Calculated properties

Within optB88-vdW, a Hf substitutional on Nb in Ge₈NbTi₃ (#21) (1 in every 4 substituted) is found to have a density of electronic states g(E) within roughly 0.4 eV on either side of the Fermi level of 0.341 states/eV per atom.